Calculated properties

crystal, system, theory, remark, segregation energy from an interstitial site in bulk RuAl (negative if bound) (most stable site) [eV]
"RuAl (CsCl prototype), Σ3 (112)[1-10] symmetric tilt GB, O interstitial", one segregated atom for every 0.87 nm² of boundary, RPBE, not checked against measurements, -0.61